First-principles data

GFN1-xTB (tight binding) run on SnSi6Ge5 (P1) (remark: doubtful: the cell and its end members may not have kept one structure) finished: E_mix (ref. SiGe and SnSi, both P21) = -1.331 meV/atom
MACE-MPA-0 (machine-learned potential) run on Sn5Si6Ge (P1, #1) (remark: doubtful: the cell and its end members may not have kept one structure) finished: E_mix (ref. SiGe and SnSi, both P21) = 8.982 meV/atom